Calculated properties

wurtzite ZnO, silver replacing zinc, charge 0, spin 1/2, about C3v symmetry, nucleus: Zn with 4 O at 1.96 to 2.00 Å, 3.26 Å from the atom with the most spin, mean of 3 alike by hybrid DFT (HSE06) (remark: the isotropic part lacks core polarization) → isotropic hyperfine coupling constant of ⁶⁷Zn -6.67 MHz, axial component (A∥ − A_iso)/2 of the ⁶⁷Zn hyperfine tensor -0.65 MHz
ZnGaInO₄ (P2/m, no. 10), hydrogen interstitial adjacent to the fluorine interstitial, Ga and Zn ordered in rows, charge +1, spin 1/2, about C1 symmetry, nucleus: Zn with 4 O at 1.96 to 2.02 Å, 2.02 Å from the atom with the most spin by hybrid DFT (HSE06) (remark: a lower, rearranged state exists; the isotropic part lacks core polarization) → isotropic hyperfine coupling constant of ⁶⁷Zn -12.2 MHz, axial component (A∥ − A_iso)/2 of the ⁶⁷Zn hyperfine tensor -0.96 MHz